DFT results

trimanganese silicide in P4/mmm
functional: PBEsol
density: 7.565 g/cm³
mean distance to the nearest neighbour: 2.396 Å
lattice constant a: 3.922 Å
lattice constant c: 2.753 Å
mean distance from the Si site to its 12 nearest neighbours: 2.518 Å
experimental value: Mn3Si (cubic, Fm-3m): density 6.6 g/cm³

In2Cs in Imma
functional: r²SCAN
density: 5.475 g/cm³
mean distance to the nearest neighbour: 3.301 Å
lattice constant a: 5.378 Å
lattice constant b: 9.480 Å
lattice constant c: 8.627 Å
mean distance from the In site to its 4 nearest neighbours: 3.127 Å